aqueous oxidation of the Si-Si bond of Si(SiH3)(NH2)(OH)-SiH3 (a cluster model of silicon with nitrogen) by H2O2, extra explicit H2O: 3, etchant: 1 mol/L, reaction type: multistep oxidation by DLPNO-CCSD(T)/CBS//B3LYP-D4 plus ωB97M-V/SMD solvation (remark: this method missed its lab check) → ΔG‡(25 °C, largest rise from reactants or any earlier minimum) 83.4 kJ mol⁻¹, lg(k/s⁻¹) per bond from Eyring theory at 25 °C and c(etchant) = 1 mol/L -1.8
amorphous GaZnO_x (Ga/Zn = 5/1), Ga atom (neighbours O at 1.81, 1.83, 1.85 and 1.86 Å; nearest metal Zn at 2.83 Å; 2.97 Å from the defect) at interstitial H (charge 0; as H on metal; nearest metals Zn at 1.9 Å, Ga at 2.2 Å, Ga at 2.8 Å, Ga at 2.9 Å and Ga at 3.0 Å) by LAK on r2SCAN geometries (remark: a learned potential made the glass; this form is never the stable one in HSE06) → Ns↑ − Ns↓ in the atom's PAW sphere -0.001 electrons, α minus β p-electron population in the atom's PAW sphere -0.002 electrons, l = 2 spin population in the atom's PAW augmentation sphere 0.001 electrons
yttrium-doped tetragonal ZrO₂ (space group P42/nmc) with Y on 6.25% of its cation sites and compensating vacancies on 1.56% of its O sites, Zr₃₀Y₂O₆₃ SQS supercell, one configuration, matched to the polar phase's (111) plane at 0% biaxial strain, own lowest-energy orientation by r²SCAN (remark: the same calculation in r2SCAN+rVV10 missed its lab check) → mean static relative permittivity at constant strain 44.7, static κ normal to the film at fixed strain, fourfold axis about 55° off the film normal 43.2, smallest eigenvalue of the static εr tensor at zero strain change 20.4, intermediate principal component of the static permittivity tensor (clamped) 56.3, maximum principal value of the clamped static dielectric tensor (constant strain) 57.5
hydroxylated α-Al₂O₃(0001) (15.3 bridging OH/nm²), Ga atom (in C2H6Ga; bonded to 2 C, and to 2 O of the surface) of the adsorbed product of the step O-H* + GaMe3 → O-GaMe2* + CH4, coverage 0.73 × 10¹⁴ cm⁻² by r2SCAN ΔSCF on r2SCAN+rVV10 geometries (remark: its lab check passed, but had no case like this; its calibration, in a metal, may not carry over; the product may have lower forms) → binding energy Eb of the gallium 2p3/2 level with respect to the vacuum level of the surface without adsorbates (calibrated to one measured line) 1121.32 eV
bare Ru(0001) surface, full inhibitor layer of p-toluidine (bound by toluidine → C7H8N* + ½ H2), inhibitor coverage 1.9 nm⁻² (molecules), 1.57 nm² cell by RPBE//r2SCAN+rVV10 (remark: r2SCAN+rVV10 missed its lab check on layers' densities and losses) → layer-averaged reaction energy per molecule -0.11 eV, reaction energy for refilling the vacancy left by the most weakly bound molecule 0.13 eV
gas-phase dissociative electron attachment e⁻ + HfCp2Me2 → HfCpMe2 + Cp⁻ by ωB97M-V//ωB97X-D3(BJ) (remark: not checked against measurements) → thermochemical threshold Eth(0 K) 2.75 eV
amorphous mixed oxide of indium, gallium and zinc in the atomic proportions 4:2:3, In atom (bonded to 5 O; 2.71 Å from the defect) at interstitial H (charge +1; as a hydroxyl; nearest metals Ga at 2.4 Å, Zn at 2.5 Å, In at 2.5 Å, Zn at 2.7 Å and In at 2.7 Å) by LAK on r2SCAN geometries (remark: such values missed their lab check, which had only other elements; a learned potential made the glass; the sign means little, as η is near 1) → ¹¹⁵In C_Q 194 MHz
Ir in Fm-3m, Ti-C pair (Ti on Ir's site and interstitial C), 108-site supercell, 4.31 Å apart, sharing 1 host neighbour, C beside 6 Ir by r²SCAN → relaxation volume difference ΔΩ_rel (pair minus sum of isolated defects) -0.1 Å³, maximum displacement d_max of the host atoms 0.12 angstrom, Bader charge on Ti 1.58 e, closest Ti-Ir contact 2.65 angstrom, distance of the titanium atom from its nominal lattice position 0.01 angstrom, Bader charge on C -0.61 e